Simulation summary

[PBEsol] CaZrGeO5 (space group C2/c, #15), ε_biax = +0.8% in the (001) plane: energy relative to the unstrained cell = 1.039 meV/atom, mean in-plane stress, positive in tension = 1.548 GPa
[r2SCAN+SOC] MoRh (space group P2_1/m, #11), at the lattice parameters of TaRh: density of states within about 0.2 eV of the Fermi level = 0.894 states/eV per atom, mean Fermi velocity = 4.268 10⁵ m/s
[vdW-DF-cx] NbFeCoSi (space group F-43m, #216): energy of formation = -0.4 eV/atom
[PBEsol] CaPtZnAl2 (space group I4mm): calculated band gap = 0.0 eV
[PBEsol] Ni5Ge (space group Cmmm, #65), at the lattice parameters of Ni5Si (remark: without LO-TO splitting): top optical phonon = 321 cm-1
[PBEsol] Mg2Zn4Se4STe (space group P1): volume = 24 Å³/atom
[SG4] PtAu3 (space group C2/m), -2.4% biaxial strain in the (001) plane: density of states within about 0.2 eV of the Fermi level = 0.380 states/eV per atom, mean Fermi velocity = 8.169 10⁵ m/s, energy relative to the unstrained cell = 7.808 meV/atom, mean in-plane stress, positive in tension = -3.427 GPa
[r2SCAN] Ir3Ga2Al (space group P4/mmm): density = 15.00 g/cm³, mean distance to the nearest neighbour = 2.608 Å, lattice constant a = 3.014 Å, lattice constant c = 9.055 Å, mean distance from the Ir site to its 8 nearest neighbours = 2.612 Å
[MACE-MPA-0+D3(BJ) (machine-learned potential)] In5SnSb3Te (space group P1, #1): volume = 35 Å³/atom
[OFR2] RuCuAl2 (space group R3m, #160), at the lattice parameters of AgCuAl2 (remark: doubtful): mean Fermi velocity = 4.432 10⁵ m/s
[PET-OMAD-S (machine-learned potential)] Al3PSb2 (space group P3m1, #156), -1.6% [0001] uniaxial strain: mean lattice thermal conductivity at 300 K = 17.68 W/(m K), lattice thermal conductivity across the c axis at 300 K = 19.70 W/(m K), lattice thermal conductivity along the c axis at 300 K = 13.65 W/(m K), mean lattice thermal conductivity at 300 K with a single isotope of each element = 17.90 W/(m K)
[PET-OMat-S (machine-learned potential)] Ti2SiGe (space group Cmmm, #65): volume = 15 Å³/atom
[LDA] La2AgNiSb2 (space group P-6m2, #187) (remark: doubtful: it includes the strain energy of another functional's geometry): energy of formation = -0.8 eV/atom
[PBEsol] AlB2PAs2 (space group Imm2, #44), pressure: 10 GPa: lowest optical phonon at the zone centre (negative if imaginary) = 125.4 cm⁻¹, mean lattice thermal conductivity at 300 K = 108.9 W/(m K), mean lattice thermal conductivity at 300 K with a single isotope of each element = 109.8 W/(m K)
[HSE06] NiPt2Au9 (space group C2/m, #12), ε_biax = +1.5% in the (001) plane: calculated band gap = 0.0 eV
[WC] MgYAuGa (space group F-43m, #216): density of states within about 0.2 eV of the Fermi level = 0.319 states/eV per atom, mean Fermi velocity = 8.728 10⁵ m/s